HfSe3 (hafnium triselenide) [Cmcm], +1% (010) biaxial strain, out-of-plane dimension fixed / HSE03 / theoretical smallest direct gap 1.089 eV
TaAs (tantalum arsenide) [I41md], uniaxial [100] strain of -2% / r²SCAN+D3(BJ)-ATM / theoretical band gap 0.00 eV
Mo4Ir [I4/m] / PET-OMat-S (machine-learned potential) / formation energy 0.05 eV/atom
monoclinic WO3 [P21/c] / HSE06 hybrid DFT / shortest distance from O to its first shell of neighbours 1.759 Å / longest distance from O to its first shell of neighbours 1.986 Å
HfCrRuAl [F-43m], biaxial ε∥ = +2.4%, (111) plane / HSE06 hybrid DFT / magnetic moment 0.75 μB/atom
stannite Cu2HgGeS4 [I-42m], biaxial ε∥ = -2%, (100) plane / DFT (PBEsol) / energy relative to the unstrained cell 4.041 meV/atom / mean in-plane stress, positive in tension -1.594 GPa
Rh21NiPt2 [Immm] / DFT (PBEsol) / volume 13.5 Å³/atom
Ti3CrCN [Amm2], ↑↑↓ spin order / r2SCAN meta-GGA / magnetic moment 0.05 μB/atom
IrCoCu2Al6 [P3m1] / WC / density of states within about 0.2 eV of the Fermi level 0.245 states/eV per atom
PbCuAsS4 [I-4], ordering with I-4 symmetry, 33% of pairs unlike / r2SCAN meta-GGA / density 4.780 g/cm³ / mean distance to the nearest neighbour 2.324 Å / lattice constant a 6.611 Å / lattice constant c 22.60 Å
CrSn3 [I4/mmm] / r2SCAN meta-GGA / formation energy 0.29 eV/atom
MgRh6Pd [C2/m] / r2SCAN meta-GGA / density of states within about 0.2 eV of the Fermi level 1.113 states/eV per atom